Simulation summary

Compound	System	Method	Remark	a$_{iso}$(⁹¹Zr) [MHz]
m-zirconia	La$_{Zr}$, charge +2, spin 3/2, about C1 symmetry, nucleus: Zr with 7 O at 2.01 to 2.35 Å, 7.51 Å from the atom with the most spin	PBEsol on HSE06 geometries	a lower, rearranged state exists; the isotropic part is numerically unsure by about 3 MHz; the isotropic part lacks core polarization	3.16